First-principles data

Calculations on Cr₄VN₃ [#194] with PBEsol+DMFT yield a largest lasting moment of a d shell in the paramagnet of 2.725 μB and a largest instantaneous moment of a d shell of 3.001 μB.

With hybrid DFT (HSE06), we obtain for ZnSnCl₆ [#148] a calculated smallest direct gap of 3.163 eV.

Calculations on CuAlS₂ [#31] with SevenNet-0 (machine-learned potential) yield a shear modulus (Hill average) of 19.72 GPa, a Young's modulus (Hill average) of 50.59 GPa, a Poisson's ratio (Hill average) of 0.283, a longitudinal speed of sound in a polycrystal of 4.482 km/s, a transverse speed of sound in a polycrystal of 2.467 km/s and an elastic Debye temperature of 302.5 K.

With r²SCAN+SOC, we obtain for ε-Au₃In a density of states within about 0.2 eV of the Fermi level of 0.304 states/eV per atom.